DFT results

With rVV10, we obtain for Cu2MoSe4 in I-42m (remark: without LO-TO splitting) a highest zone-center phonon frequency of 314 cm⁻¹.
Calculations on a neutral P-on-B antisite defect in Al3BP2As2 in Pmm2 (72-atom cell) with r²SCAN yield a mean outward shift of the defect site's first shell of neighbours of 0.263 Å and a largest shift of a host atom of 0.291 Å.